DFT results

One impact of a neutral 25 eV Ar atom on initially bare Si(100), with buckled dimers (p(2×2)), after adding 13.5 F per nm² (incident along the normal, on a line that passes 1.99 Å from F 0.9 Å above the top and 1.23 Å from F 0.2 Å below the top, slab at 0 K, depths below the host's highest atom, negative above it) was studied in r²SCAN molecular dynamics (remark: one trajectory, not a mean), where its kinetic energy of the slab (at 1.2 fs) equals 0.00 eV, its kinetic energy of the slab (at 7.1 fs) equals 0.00 eV, its kinetic energy of the slab (at 13 fs) equals 0.01 eV, its kinetic energy of the slab (at 19 fs) equals 0.10 eV, its kinetic energy of the slab (at 25.4 fs) equals 1.17 eV and its kinetic energy of the slab (at 28.2 fs) equals 2.83 eV.
One impact of a neutral 6.8 eV Xe atom on clean Pt(111) (incident at 30° from the normal, on a line that passes 0.39 Å from Pt at the top and 0.99 Å from Pt 2.3 Å below the top, slab at 0 K, depths below the host's highest atom, negative above it) was studied in r²SCAN molecular dynamics (remark: one trajectory, not a mean), where its kinetic energy of the slab (at 130.6 fs) equals 2.82 eV, its kinetic energy of the slab (at 172.6 fs) equals 2.40 eV, its kinetic energy of the slab (at 208.6 fs) equals 1.78 eV, its kinetic energy of the slab (at 244.6 fs) equals 1.74 eV, its kinetic energy of the slab (at 280.6 fs) equals 1.93 eV and its kinetic energy of the slab (at 322.6 fs) equals 2.17 eV.
One impact of a neutral 15 eV He atom on clean W(100) (incident at 90° to the surface plane, undeflected path 0.46 and 1.80 Å from W atoms at the top and 1.5 Å below it, respectively, target temperature 0 K, depth increasing inward from the highest host atom) was studied in r²SCAN molecular dynamics (remark: one trajectory, not a mean), where its kinetic energy of the slab (at 14.8 fs) equals 0.87 eV, its kinetic energy of the slab (at 17.3 fs) equals 0.87 eV, its kinetic energy of the slab (at 19.9 fs) equals 0.86 eV, its kinetic energy of the slab (at 22.4 fs) equals 0.83 eV, its kinetic energy of the slab (at 27.4 fs) equals 0.76 eV and its kinetic energy of the slab (at 29.8 fs) equals 0.71 eV.
One impact of a neutral 25 eV Ar atom on non-crystalline SiO₂ having 1.4 free OH groups per nm² of surface (normal impact, in-plane distance from the aim point 0.34 Å for O (depth 0.6 Å) and 1.46 Å for Si (depth 1.2 Å), sample at 0 K, depths referenced to the topmost host atom, negative outward) was studied in r²SCAN molecular dynamics (remark: the total energy wasn't well conserved; one trajectory, not a mean; a learned potential made the glass), where its kinetic energy of the slab (at 370.4 fs) equals 7.21 eV.